DFT results

DD-PBE0 on HSE06 geometries run on monoclinic ZrO2 (P21/c), La on Zr's site next to Nb on Zr's site, charge +1, spin 1/2, about C1 symmetry, nucleus: Zr with 7 O at 2.03 to 2.51 Å, 2.51 Å from the atom with the most spin (remark: a lower, rearranged state exists; the isotropic part is numerically unsure by about 3 MHz; the isotropic part lacks core polarization) finished: isotropic ⁹¹Zr hyperfine coupling a = 12.7 MHz
r2SCAN on HSE06 geometries run on ordered Hf0.5Zr0.5O2 (Pc), F(O)–Sr(Hf), polar orthorhombic phase, Hf and Zr in alternate (001) planes, charge 0, spin 1/2, on the O site with 2 Hf and 1 Zr at a mean 2.11 Å, about C1 symmetry, nucleus: Zr with 7 O at 2.06 to 2.21 Å, 3.18 Å from the atom with the most spin (remark: this charge is never the stable one; the defect's images may have set the spin's place; the isotropic part is numerically unsure by about 3 MHz; the isotropic part lacks core polarization; in a test radical the isotropic part was over 25% off the all-electron value) finished: isotropic ⁹¹Zr hyperfine coupling a = 5.73 MHz